Simulation summary

methylated a-SiO2 (SiOCH model) with 2.8 Si-CH3 and 1.4 OH per nm², reaction [C2H2O2]H* + RuO4 → [C2H2O2]ORuO2(OH)* at a full inhibitor layer of acetic acid (bound by AcOH + OH* → C2H3O2* + H2O; 0.7 per nm²), at a gas pressure of 10 Pa, in a 1.45 nm² simulation cell by transition-state theory on rev-vdW-DF2//r2SCAN+rVV10 (remark: not checked against measurements; one patch of a glass that a learned potential made; the product can fall back, so it assumes a further step that takes 1 s; the slab may have a lower form; with estimated vibrations) => lg(r_net / s⁻¹) per site, competing pathways excluded, T = 150 °C -10.2, lg(r_net / s⁻¹) per site, competing pathways excluded, T = 250 °C -8.7, lg(r_net / s⁻¹) per site, competing pathways excluded, T = 350 °C -9.2